Simulation summary

Formula  Space group  Case  Method  Remark  Result
ordered Sn₀.₂₅Si₀.₇₅O₂  Pmmm, No. 47  -  B3LYP  -  theoretical band-gap energy 5.5 eV
S₂Se₃Sn₃Te  P3m1, No. 156  on the lattice of Pt3TeS2Se3  r2SCAN+D3(BJ)  -  avg. NN distance r_NN 2.627 angstrom; ⟨d_NN⟩ (Sn site, 6-fold coordination) 2.638 angstrom
CaCo2O6  P-31m  +2.25% uniaxial strain along [11-20]  optB86b-vdW  -  net magnetization 0.4 μB/atom
In5P4Sb  I-4  -  PET-OMat-S (machine-learned potential)  -  minimum optical phonon frequency ω_min at the Γ point (imaginary modes negative) 61.30 cm^-1
NiSn₂  Fm3̄m, No. 225  -  OFR2  -  mean atomic volume 20 A^3/atom
Al₂LaSc  Fm3̄m, No. 225  on the lattice of LaScZn2  TPSS  -  DOS within ~0.2 eV of E_F 0.403 states/eV per atom; mean Fermi speed 4.308 10⁵ m/s
GePt₅  C2/m, No. 12  -  optB88-vdW  doubtful: it includes the strain energy of another functional's geometry  ΔH_f -0.1 eV/atom
C₄HfMoSi₂  P3m1, No. 156  -  SOGGA11  -  ΔH_f -0.1 eV/atom